Simulation summary

According to GGA-PBEsol, the point defect As_Se in a sheet of Sn3S4Se2 (25% As) (remark: doubtful) has a work function of 6.1 eV.
According to SOGGA, tetragonal CaCu4P2 (space group No. 136) (remark: doubtful: it includes the strain energy of another functional's geometry) has a formation energy of -0.5 eV/atom.